Calculated properties

Ga₄ZnON₄ (space group P6₃mc, no. 186) | HSE06 | complexity factor of the electrons in HSE06 1 | electron mass in HSE06, in the lightest direction 0.20 mₑ | electron mass in HSE06, in the heaviest direction 0.23 mₑ | least vertical distance from the electrons' band to the next, near its edge, in HSE06 0.38 eV | assured complexity factor of the electrons in HSE06 1 | assured density-of-states mass of the electrons in HSE06 0.22 mₑ
GaTlF₆ (space group R3̄, no. 148) | HSE06 | complexity factor of the electrons in HSE06 1 | electron mass in HSE06, in the lightest direction 0.52 mₑ | electron mass in HSE06, in the heaviest direction 0.61 mₑ | assured complexity factor of the electrons in HSE06 1 | assured density-of-states mass of the electrons in HSE06 0.57 mₑ